the aqueous reaction SiF3(NH2) + H3PO4 → NH3 + SiF3(OP(O)(OH)2), undissociated molecules at 1 mol/L in pure water, no explicit solvent by ωB97M-V/C-PCM//B3LYP-D4 (remark: checked against only a few measurements) -> Gibbs energy of reaction at 25 °C -12.3 kJ/mol
amorphous InGaZnO_x (In/Ga/Zn molar ratio 4/1/1), O atom (of a hydroxyl; neighbours Ga at 1.99 Å (which has 5 O), In at 2.23 Å (6 O); H at 0.992 Å; 0.99 Å from the defect) at interstitial H (charge -1; as a hydroxyl; nearest metals Ga at 2.5 Å, In at 2.6 Å, In at 2.7 Å, Ga at 2.8 Å and In at 3.1 Å) by LAK on r2SCAN geometries (remark: such values missed their lab check; a learned potential made the glass; metals trap two of the electrons, and in HSE06 such forms are almost never as stable as charge +1; includes a lasting rearrangement of the glass) -> quadrupole coupling C_Q of ¹⁷O -5.21 MHz, field-gradient asymmetry η 0.53
OH-terminated amorphous HfO2 (6.7 OH nm⁻²), reaction Hf(NMe2)4 → HfC8H24N4(H)* (in which the surface's O-H bond parts, with what it took from the surface in brackets; Hf(NMe2)4 = tetrakis(dimethylamido)hafnium) at a full inhibitor layer of iodoethane (bound by EtI → C2H5* + I*; 1.7 per nm²), 1.19 nm² slab cell, gas phase at 10 Pa by transition-state theory on rev-vdW-DF2//r2SCAN+rVV10 (remark: not checked against measurements; crowded by its periodic images; from a constrained structure, not a true saddle; one patch of a glass that a learned potential made; other bonds change too; the product can fall back, so it assumes a further step that takes 1 s; with estimated vibrations) -> log10 of the net rate per site in s⁻¹, ignoring competing reactions (150 °C) -1.6, log10 of the net rate per site in s⁻¹, ignoring competing reactions (250 °C) -5.3, log10 of the net rate per site in s⁻¹, ignoring competing reactions (350 °C) -7.7
SiH3OC(CH3)(CHC(CH3)(O))/Ni(111) by rev-vdW-DF2 (remark: this method missed its lab check; a lower, chelated state may have been missed; some starts fell apart, so it may be short-lived) -> adsorption energy (negative if bound) -0.81 eV, formation energy (against CH4(g), H2O(g), SiH4(g) and H2(g)) 4.34 eV